formula	symmetry	functional	result
Ir2Co2NiAl5	P2/m	PBEsol+DMFT	largest paramagnetic-state d-shell local moment at long times 0.221 μB; maximum equal-time d-shell moment 1.341 μB; mass enhancement m*/m 1.341
ZrCuGe	I4/mmm	r2SCAN+SOC	ΔEf -0.65 eV atom⁻¹